NbSe2, two-dimensional crystal, uniaxially strained by -1% along a shortest lattice vector | WC | density of states within about 0.2 eV of the Fermi energy 0.905 states/eV per atom | energy difference ΔE with respect to the unstrained lattice 0.869 meV/atom | uniaxial stress (tension positive) -0.841 N/m